Computed values

| Formula | Case | Method | Remark | Highest harmonic LVM wavenumber of the defect in a rigid host [cm⁻¹] | q_Bader of that N [e] |
|---|---|---|---|---|---|
| O-site N dopant in a-InGaZnO₄ (270 K/ps quench) | charge -1, as a nitride ion, with N bonded to Zn at 1.86 Å, Zn at 1.94 Å, In at 2.05 Å, In at 2.15 Å | DFT-r2SCAN | a learned potential made the glass | 735 | -1.51 |